Simulation summary

At the HSE06 ΔSCF on r2SCAN+rVV10 geometries level, an O atom (in CHO2; bonded to C, and to Si of the surface) of reacted HCOOH (split into CHO2 (on Si) and H (on Si)) on Si(100)-p(2×2) (clean, buckled dimers) (surface coverage 0.85 nm⁻²) (remark: not checked against measurements; other products may be lower) shows an O 1s core-level shift (CLS) from the line of O bound to C in gas-phase HCOOH of -1.22 eV.

At the HSE06 ΔSCF level, an O atom (bonded to 1 Si at 1.69 Å and 2 Hf at 2.06 to 2.15 Å; 1.9 Å from the defect's centre; 0.2 Å into the monoclinic HfO2 from the interface) at an O vacancy (charge 0; 0.2 Å into the monoclinic HfO2 from the interface) in a stack of monoclinic-phase (001) HfO₂ on top of a-SiO₂ (remark: atoms' shifts narrowly missed their lab check; one small model of the interface) shows an O 1s XPS peak shift on the binding-energy scale, measured from the mean position inside the defect-free monoclinic-phase HfO₂ of 0.48 eV.

According to HSE06 ΔSCF on r2SCAN geometries, an O atom (neighbours Zn at 1.89 Å (which has 3 O), Zn at 1.99 Å (4 O), In at 2.16 Å (4 O), In at 2.28 Å (6 O); 2.69 Å from the defect) at an O vacancy (charge 0; the missing O was bonded to 2 In and 2 Zn; nearest metals Zn at 1.6 Å, In at 1.9 Å, In at 2.2 Å, Zn at 2.4 Å and In at 3.5 Å) in a-In–Ga–Zn–O with cation ratio In:Ga:Zn = 2:1:1 (remark: not checked against measurements; a learned potential made the glass) has an oxygen 1s core-level binding energy minus its mean value in the film without defects of 0.45 eV.

According to r2SCAN ΔSCF on r2SCAN+rVV10 geometries, an O atom (in C6H18HfN3OZn; bonded to Hf and Zn; accepting an H bond from O) of the adsorbed product of the step Zn-O-H* + Hf(NMe2)4 → Zn-O-Hf(NMe2)3* + HNMe2 (earlier: ZnMe2 binds at O-H and loses Me as CH4, then H2O replaces the grafted group's Me with OH, releasing CH4) on low-cristobalite SiO₂ (101) facet terminated by single silanols at 4.9/nm² (surface coverage 0.61 nm⁻²) (remark: not checked against measurements; the product may have lower forms) has a ΔEB(O 1s) relative to O bound to 2 H in H₂O(g) of -4.37 eV, an O 1s CLS in the initial-state approximation, relative to O bonded to 2 H in an isolated H₂O molecule of -0.57 eV and an O 1s final-state shift (screening part only) vs. O bonded to 2 H in H₂O(g) of -3.80 eV.

At the HSE06 ΔSCF on r2SCAN geometries level, Ge on the Zr site paired with an O interstitial in baddeleyite (ZrO₂) (charge +2, on the O site with 3 Zr at 2.05 to 2.16 Å, atom: O with 1 O at 1.49 Å and 3 Zr at 2.31 to 2.74 Å, part of the defect) (remark: such values missed their lab check) shows a ΔEB(O 1s) relative to the perfect-crystal O site average of 2.50 eV.

At the LAK ΔSCF on r2SCAN geometries level, an O atom (of a hydroxyl; neighbours Ga at 2.04 Å (which has 5 O), Ga at 2.07 Å (5 O), Zn at 2.13 Å (5 O); H at 0.974 Å; 0.97 Å from the defect) at interstitial H (charge +1; as a hydroxyl; nearest metals Ga at 2.3 Å, Zn at 2.4 Å, Ga at 2.5 Å, Ga at 2.9 Å and In at 3.3 Å) in amorphous In-Ga-Zn oxide (In:Ga:Zn = 2:1:2) (remark: a learned potential made the glass; includes a lasting rearrangement of the glass; without the cell's charged background, about 0.2 eV higher per unit of positive charge) shows an oxygen 1s core-level binding energy minus its mean value in the film without defects of 2.07 eV.

At the PBEsol ΔSCF on r2SCAN+rVV10 geometries level, an O atom (bonded to C, and to Si and Ti of the surface) of intact adsorbed HCOOH on clean C54-TiSi₂(001) (surface coverage 0.64 nm⁻²) (remark: not checked against measurements; the thin slab distorts; the surface is metastable, as it has a lower form) shows a ΔBE(O 1s) vs. O bonded to C in HCOOH(g) (adsorbate-free surface work function Φ added) of -2.86 eV.

According to r2SCAN ΔSCF on r2SCAN+rVV10 geometries, an O atom (in C9H9O3Ru; bonded to C) of the adsorbed product of the step Ru(dmbd)(CO)3 → C9H9O3Ru* + H* (Ru(dmbd)(CO)3 dissociates at a C-H bond of one of the diene's methyls; dmbd = 2,3-dimethylbutadiene) on (2×2)-O/Ru(0001) (0.25 ML, hcp hollow) (surface coverage 0.99 nm⁻²) (remark: not checked against measurements; the product may have lower forms) has a vacuum-referenced O 1s BE shift (WF of the adsorbate-free surface added) from O bound to C in Ru(DMBD)(CO)₃ vapor of -0.82 eV, an initial-state part of the O 1s shift (relative to O bonded to C in gaseous Ru(dmbd)(CO)3, after adding the adsorbate-free surface's work function) of 1.11 eV and a final-state (screening) part of the O 1s shift (relative to O bonded to C in gaseous Ru(dmbd)(CO)3, after adding the adsorbate-free surface's work function) of -1.93 eV.

According to HSE06 ΔSCF on r2SCAN geometries, C on Al's site next to Ga on Al's site in α-Al2O3 [R-3c] (charge +1, atom: O with 1 C at 1.30 Å and 1 Al at 2.00 Å, 1.3 Å from the defect) (remark: such values missed their lab check) has an O 1s core-electron binding energy shift (ΔCEBE) relative to the pristine lattice of 2.80 eV.

According to HSE06 ΔSCF on HSE06+D3(BJ) geometries, an O atom (bonded to 4 Hf at 2.09 to 2.71 Å; 2.7 Å from the defect's centre; 3.4 Å into the amorphous HfO2 from the interface) at an O dangling bond (backed by one Hf) (charge -1; 2.0 Å into the amorphous HfO2 from the interface) in a stack of monolayer MoS₂ capped with amorphous HfO₂ (remark: atoms' shifts narrowly missed their lab check; one small model of the interface) has an O 1s BE shift (reference: mean peak position inside the amorphous HfO₂, defect absent) of -0.58 eV.

At the HSE06 ΔSCF on r2SCAN geometries level, an O atom (neighbours Zn at 1.96 Å (which has 5 O), In at 2.05 Å (5 O), In at 2.07 Å (5 O)) in a-In–Ga–Zn–O with cation ratio In:Ga:Zn = 3:1:2 (defect-free, melt-quenched sample 4) (remark: not checked against measurements; a learned potential made the glass) shows an oxygen 1s core-level binding energy minus its mean value in the film without defects of -0.82 eV.

At the r2SCAN ΔSCF level, an O atom (of a hydroxyl; neighbours In at 2.20 Å (which has 6 O), In at 2.24 Å (6 O); H at 0.970 Å; 0.97 Å from the defect) at interstitial H (charge -1; as a hydroxyl; nearest metals In at 2.6 Å, In at 2.6 Å, In at 3.2 Å, Ga at 3.3 Å and Zn at 3.7 Å) in a-In–Ga–Zn–O with cation ratio In:Ga:Zn = 3:1:1 (remark: a learned potential made the glass; metals trap two of the electrons, and in HSE06 such forms are almost never as stable as charge +1; without the cell's charged background, about 0.2 eV higher per unit of positive charge) shows an oxygen 1s core-level binding energy minus its mean value in the film without defects of 1.49 eV.

At the LAK ΔSCF on r2SCAN geometries level, an O atom (neighbours Zn at 1.89 Å (which has 4 O), Zn at 1.89 Å (4 O), In at 2.03 Å (5 O); 2.69 Å from the defect) at an O vacancy holding one H (charge +1; as H on metal; the missing O was bonded to 1 In and 3 Zn; nearest metals Zn at 1.6 Å, Zn at 2.3 Å, In at 2.3 Å, Zn at 2.9 Å and Zn at 3.6 Å) in amorphous In-Zn oxide (In:Zn = 1:2) (remark: not checked against measurements; a learned potential made the glass; includes a lasting rearrangement of the glass; without the cell's charged background, about 0.2 eV higher per unit of positive charge) shows an oxygen 1s core-level binding energy minus its mean value in the film without defects of -0.16 eV.

At the HSE06 ΔSCF on r2SCAN geometries level, an O atom (neighbours Ga at 1.87 Å (which has 4 O), In at 2.11 Å (4 O), In at 2.12 Å (5 O); 3.29 Å from the defect) at an O vacancy (charge 0; the missing O was bonded to 3 In and 1 Ga; nearest metals In at 1.6 Å, In at 2.2 Å, In at 2.5 Å, Ga at 2.6 Å and Zn at 3.4 Å) in underdense amorphous InGaZnO₄ of density 4.75 g/cm³ (remark: not checked against measurements; a learned potential made the glass) shows an oxygen 1s core-level binding energy minus its mean value in the film without defects of -0.43 eV.

At the LAK ΔSCF on r2SCAN geometries level, a random atom in amorphous In-Ga-Zn oxide (In:Ga:Zn = 1:3:6) (defect-free) (remark: not checked against measurements; a learned potential made the glass) shows a mean O 1s binding-energy shift of the 3 sites coordinated by 1 In and 3 Zn, referenced to the mean for O in the defect-free film of -0.57 eV, a Zn 2p ⟨ΔEb⟩ over 8 sites (zero at the mean Zn binding energy of the film without defects) of 0.06 eV, a Zn 2p chemical shift with respect to the average Zn 2p binding energy in the defect-free film, lowest of 8 sites of -0.40 eV, a shift in Zn 2p core-electron binding energy (ΔCEBE) from the Zn average of the film without defects, maximum of 8 sites of 0.63 eV and a 1-standard-deviation spread of the Zn 2p XPS chemical shift over 8 sites of 0.36 eV.

At the r2SCAN ΔSCF on r2SCAN+rVV10 geometries level, an O atom (in Br2HHfO; bonded to H and Hf) of the adsorbed product of the step O-HfBr3* + H2O → O-HfBr2(OH)* + HBr (earlier: HfBr4 binds at O-H and loses Br as HBr) on hydroxylated m-HfO₂(1̄11) slab with 2.3 singly coordinated and 2.3 bridge-bonded OH groups per nm² of surface (surface coverage 0.76 nm⁻²) (remark: not checked against measurements; the product may have lower forms) shows a ΔEB(O 1s) relative to O bound to 2 H in H₂O(g) of -3.27 eV, an O 1s CLS in the initial-state approximation, relative to O bonded to 2 H in an isolated H₂O molecule of -0.21 eV and an O 1s final-state shift (screening part only) vs. O bonded to 2 H in H₂O(g) of -3.06 eV.

At the r2SCAN ΔSCF level, an O atom (neighbours Ga at 1.85 Å (which has 4 O), Ga at 1.87 Å (3 O), Zn at 2.17 Å (6 O); 2.92 Å from the defect) at an O vacancy (charge 0; the missing O was bonded to 2 Ga and 1 Zn; nearest metals Ga at 1.5 Å, Ga at 1.7 Å, Zn at 2.2 Å, Ga at 3.2 Å and Ga at 3.3 Å) in amorphous gallium-zinc oxide (2:1 Ga:Zn) (remark: not checked against measurements; a learned potential made the glass) shows an oxygen 1s core-level binding energy minus its mean value in the film without defects of -0.58 eV.

According to PBEsol ΔSCF on HSE06 geometries, an O atom (bonded to 1 Ga at 1.90 Å, 1 In at 2.13 Å and 1 Hf at 2.17 Å; 3.6 Å from the defect's centre; 1.9 Å into the amorphous In3GaZn2O8 from the interface) at N on O's site with added H (charge +2; 1.6 Å into the amorphous In3GaZn2O8 from the interface) in a stack of bilayer of a-HfO₂ on top of a-In₃GaZn₂O₈ (remark: atoms' shifts narrowly missed their lab check; one small model of the interface; includes a wider rearrangement of the stack; a lower structure may be missing) has an O 1s BE shift (reference: mean peak position inside the amorphous In₃GaZn₂O₈, defect absent) of -0.17 eV, an initial-state contribution to the O 1s core-level shift relative to the mean line position inside defect-free amorphous In₃GaZn₂O₈ of -0.15 eV and a screening contribution to the O 1s binding-energy shift with respect to the average inside the a-In₃GaZn₂O₈ without the defect of -0.02 eV.

At the r2SCAN ΔSCF level, an O atom (neighbours Ga at 1.82 Å (which has 4 O), Ga at 1.85 Å (4 O), In at 2.07 Å (5 O); 2.33 Å from the defect) at an O vacancy (charge +2; the missing O was bonded to 2 In, 1 Ga and 1 Zn; nearest metals Ga at 2.0 Å, In at 2.1 Å, In at 2.5 Å, Zn at 2.6 Å and Zn at 3.2 Å) in a-In–Ga–Zn–O with cation ratio In:Ga:Zn = 4:2:3 (remark: not checked against measurements; a learned potential made the glass; without the cell's charged background, about 0.2 eV higher per unit of positive charge) shows an oxygen 1s core-level binding energy minus its mean value in the film without defects of 0.56 eV.

At the RPBE ΔSCF on r2SCAN+rVV10 geometries level, an O atom (in O2; bonded to O, and to Ir of the surface) of reacted O3 (split into O2 (on Ir) and O (on Ir)) on bare Ir(111) slab (surface coverage 0.98 nm⁻²) (remark: not checked against measurements; other products may be lower) shows an O 1s XPS chemical shift referenced to O bonded to O in gas-phase O₃, with the work function of the surface without adsorbate added of -5.72 eV.

At the HSE06 ΔSCF on r2SCAN geometries level, F on the O site paired with Li on the Zn site in wurtzite ZnO (charge 0, atom: O with 1 Li at 1.93 Å and 3 Zn at 1.93 to 1.94 Å, 1.9 Å from the defect) (remark: such values missed their lab check) shows an O 1s core-electron binding energy shift (ΔCEBE) relative to the pristine lattice of -0.59 eV.

At the HSE06 ΔSCF on r2SCAN geometries level, Al on the In site in bixbyite In₂O₃ (charge 0, on the In site with 6 O at 2.18 Å, atom: O with 1 Al at 1.98 Å and 3 In at 2.16 to 2.24 Å, 2.0 Å from the defect) (remark: such values missed their lab check) shows an O 1s core-electron binding energy shift (ΔCEBE) relative to the pristine lattice of -0.12 eV.

According to r2SCAN ΔSCF, an O atom (of a hydroxyl; neighbours Ga at 1.86 Å (which has 4 O), Zn at 2.14 Å (5 O); H at 0.979 Å; 0.98 Å from the defect) at interstitial H (charge -1; as a hydroxyl; nearest metals Ga at 2.3 Å, Zn at 2.5 Å, Zn at 2.8 Å, Zn at 2.9 Å and Zn at 3.0 Å) in amorphous Ga-Zn oxide (Ga:Zn = 1:1) (remark: a learned potential made the glass; metals trap two of the electrons, and in HSE06 such forms are almost never as stable as charge +1; includes a lasting rearrangement of the glass; without the cell's charged background, about 0.2 eV higher per unit of positive charge) has an oxygen 1s core-level binding energy minus its mean value in the film without defects of 1.00 eV.

According to PBEsol ΔSCF on HSE06 geometries, an O atom (bonded to 1 H at 0.96 Å and 1 Si at 1.61 Å with an angle of 121°; 5.3 Å into the amorphous SiO2 from the interface) in a stack of SiO2 on Si0.5Ge0.5(001) strained to Si (remark: atoms' shifts narrowly missed their lab check; one small model of the interface; the alloy is an ordered stand-in) has an oxygen 1s binding energy minus its average over the interior of the amorphous SiO₂ layer of -0.24 eV, an O 1s binding-energy shift in the initial-state approximation, referenced to the mean line inside the amorphous SiO₂ layer of -0.59 eV and a final-state term of ΔEB(O 1s) relative to the mean line inside the a-SiO₂ of 0.35 eV.